- monoclinic ZrO2 in P2_1/c, Ni_Zr, net spin 1 μB at charge +1 and 2 μB at charge 0: r2SCAN meta-GGA (remark: the same atoms are lower as another defect; the spin is unsure; a lower electronic state was found; the host also self-traps holes; such energies were too low in their lab check) E_abs for hole photoemission to the valence band from q = +1 (vertical) 1.56 eV